At the ωB97M-V//ωB97X-D3(BJ) level, the gas-phase dissociation c-C5F8⁻ → C5F7 (SMILES F[C]1C(F)=C(F)C(F)(F)C1(F)F) + F⁻ (parent molecule: octafluorocyclopentene) (remark: not checked against measurements) shows a dissociation energy at 0 K of 2.06 eV.
According to PBEsol, calcium-doped ZrO<sub>2</sub> in the polar Pca2_1 phase, Ca on 3.12% of cation sites with compensating V_O on 1.56% of O sites ((111) film under +3% biaxial strain, one quasirandom Zr<sub>31</sub>CaO<sub>63</sub> supercell, lowest of the unconstrained polarization-reversal paths found, 32 f.u. reversed) (remark: not checked against measurements) has a ΔE<sub>sw</sub> (switching barrier) of 11.1 meV per formula unit.
At the RPBE//rev-vdW-DF2 level, CH<sub>3</sub>C(O)NCH on the (111) surface of rhodium (remark: the same calculation in rev-vdW-DF2 missed its lab check; some starts fell apart, so it may be short-lived) shows a formation energy with CH<sub>4</sub>(g), NH<sub>3</sub>(g), H<sub>2</sub>O(g) and H<sub>2</sub>(g) as reference species of 4.79 eV.
According to ωB97M-V//ωB97X-D3(BJ), the reaction of WCl<sub>5</sub> with CH<sub>3</sub>OH to form W(CH<sub>3</sub>O)Cl<sub>4</sub> and HCl in the gas phase has an Eckart κ(T) for the highest transition state at T = 100 °C of 1, an Eckart κ(T) for the highest transition state at T = 200 °C of 1, an Eckart κ(T) for the highest transition state at T = 300 °C of 1 and an Eckart κ(T) for the highest transition state at T = 400 °C of 1.
According to ωB97M-V/SMD//B3LYP-D4, the aqueous reaction H2O + Si(OH)3(OP(O)(OH)2) → H3PO4 + Si(OH)4 (undissociated molecules at 1 mol/L in pure water, no explicit solvent) (remark: checked against only a few measurements) has a reaction free energy at 25 °C of -7.4 kJ mol⁻¹ and a Δ<sub>r</sub>E (electronic) of 11.2 kJ mol⁻¹.
At the r2SCAN on HSE06 geometries level, substitutional zinc paired with copper at an interstitial site (Zn<sub>Si</sub>–Cu<sub>i</sub>) in c-Si (charge 0, spin 1/2, about Cs symmetry, nucleus: Si with 4 Si at 2.36 to 2.37 Å, 3.82 Å from the atom with the most spin, mean of 2 alike) shows a N↑ − N↓ in the atom's Voronoi cell of 0.027 electrons.
At the LAK + Landauer transport level, Ru-site W in the Σ5 (310)/[001] symmetric tilt GB of RuAl with the CsCl structure (solute coverage 1.18 atoms/nm²) (remark: the same calculation in r2SCAN missed its lab check on pure metals' clean boundaries; may not be converged) shows an excess specific resistance relative to the clean boundary of 0.11 fΩ m², a Sharvin-corrected specific resistance of 2.68 fΩ m², a R̄ of 77.7 % and a conductance per area from the Landauer formula of 0.2902 ×10¹⁵ S/m².
At the r2SCAN level, an As dangling bond (backed by two Ga) near the interface of Al2O3 on As-terminated GaAs(001) (0.7 Å into the GaAs from interface 1, the upper As-terminated (001) face of GaAs against Al2O3, total charge +1, reaction: As-H + H in a bond of the channel → bare As + H2) (remark: one path at one site in one model; the bonds that change differ from those named; an end point may not be fully relaxed; the path dips below its start; the reactants have a lower arrangement; not checked against measurements) shows a ΔE<sub>rxn</sub> of -0.77 eV.
At the ωB97X-D3(BJ) level, the gas-phase reaction Ru(tmm)(CO)2 + HOSiH2OSiH2OH → RuH(OSiH2OSiH2OH)(tmm)(CO)2 (second reactant: a molecular model of a pair of neighbouring silanols; surface modeled: silica; tmm: trimethylenemethane) (remark: the pair has a much lower bound form, so the molecule may stay on the site instead; the new group bends back onto the metal, which a surface may not allow; a species has a lower, rearranged form; a species is a high-lying triplet, not what would really form) shows a ΔS<sub>rxn</sub> at 298 K and 1 bar of -181.8 J/(mol K) and a zero-point energy correction to the reaction enthalpy of -10.5 kJ mol⁻¹.
At the LDA level, Ce-substituted Pca2₁ ZrO<sub>2</sub>, 6.25% of cation sites ((111) thin film, in-plane biaxial strain -1%, one Zr<sub>30</sub>Ce<sub>2</sub>O<sub>64</sub> quasirandom supercell, homogeneous ferroelectric switching with the path passing through the tetragonal polymorph) (remark: the same calculation in r2SCAN+rVV10 missed its lab check; real films switch at far lower fields) shows an intrinsic coercive field for forward switching, from the steepest slope of the energy path of 9.1 MV/cm and a theoretical intrinsic coercivity from the steepest slope of the polarization-reversal path, backward of 8.0 MV/cm.
At the HSE06 level, silicon-site tungsten (W<sub>Si</sub>) in zinc-blende Ge<sub>0.5</sub>Si<sub>0.5</sub> (chemically ordered model, uncharged defect, 2 unpaired e⁻) (remark: from a small supercell, whose images affect the defect strongly) shows a W–Ge distance to the 4 nearest Ge neighbors of 2.48 Å and a longitudinal force constant Φ<sub>L</sub>(W–Ge) for the 4 Ge atoms nearest to W of 10.3 eV/Å².
According to r2SCAN, an O atom (bonded to 4 Zn; 3.01 Å from the defect) at an O vacancy holding one H (charge -1; as H on metal; the missing O was bonded to 4 Zn; nearest metals Zn at 1.6 Å, Zn at 1.8 Å, Zn at 1.9 Å, Zn at 2.1 Å and Zn at 2.9 Å) in Ga-Zn-O in the amorphous phase (Ga:Zn at. ratio 1:2) (remark: not checked against measurements; a learned potential made the glass; it may ionize in a larger cell; metals trap two of the electrons, and in HSE06 such forms are almost never as stable as charge +1; without the cell's charged background, about 0.2 eV higher per unit of positive charge; with the core hole its sign may differ) has an initial-state ΔBE(O 1s) vs. the O mean in the defect-free film of -0.64 eV and an O 1s BE shift (initial state only, same atom, defective minus pristine) of -0.26 eV.
At the LAK on r2SCAN geometries level, an In atom (bonded to 6 O; 3.30 Å from the defect) at an O vacancy holding one H (charge +1; as H on metal; the missing O was bonded to 3 In and 1 Zn; nearest metals Zn at 1.6 Å, In at 2.1 Å, In at 2.6 Å, Zn at 3.0 Å and In at 3.0 Å) in amorphous multicomponent oxide with In, Ga and Zn cations in a mole ratio of 5:1:3 (remark: such values missed their lab check, which had only other elements; a learned potential made the glass) shows a ¹¹⁵In nuclear quadrupole coupling constant (C_Q) of -99 MHz.
According to ωB97X-D3(BJ), the gas-phase addition of HCl to RuOF<sub>4</sub> to form Ru(OH)ClF<sub>4</sub> (remark: spin-contaminated) has a Hirshfeld partial charge on Ru in the reaction product of 0.88 e.
According to PBEsol ΔSCF on r2SCAN+rVV10 geometries, a surface Ru atom (bonded to H and 9 Ru, and to C of the adsorbate; 1.2 Å below the adsorbate-free surface's top heavy atom) beside intact adsorbed (benzene)(1,3-cyclohexadiene)ruthenium on Ru(0001), with a quarter layer of O in hcp hollows (2×2) (coverage 0.99 per nm²) (remark: its lab check passed, but had no case like this) has a Ru 3d5/2 binding energy (referenced to the Fermi level, calibrated to one measured line) of 279.64 eV and a ΔE<sub>B</sub>(Ru 3d5/2) relative to the substrate line of -0.35 eV.
According to ωB97M-V//ωB97X-D3(BJ), the gas-phase dissociation MoCl3(OiPr)⁻ → MoCl3 + OiPr⁻ (remark: not checked against measurements) has a dissociation energy at 0 K of 4.08 eV.